First-principles data

Calculations on In2ZnS2Se2 in P1, #1 with HSE06 yield a longest distance from Se to its first shell of neighbours of 2.596 Å.

With PBEsol, we obtain for Sn2Be2PAs3 in C2, #5 a bulk modulus of 70 GPa.